Simulation summary

SrAg (Cmcm) by r2SCAN -> unscreened free-carrier plasma energy ħω_p 4.45 eV, minimum unscreened plasma energy over polarizations 3.75 eV, lowest bulk plasmon energy 4.29 eV, transparency window width above the plasmon energy 0.00 eV, plasmonic FOM (−Re ε/Im ε) at 633 nm 0.85, opaque-surface solar absorptance α_sol 34 %
V4AuC2S (P-6m2) by r2SCAN -> unscreened free-carrier plasma energy ħω_p 3.36 eV, minimum unscreened plasma energy over polarizations 2.63 eV, lowest bulk plasmon energy 10.53 eV, plasmonic FOM (−Re ε/Im ε) at 633 nm 0.07, opaque-surface solar absorptance α_sol 39 %, visible light transmittance of a 10 nm film 21 %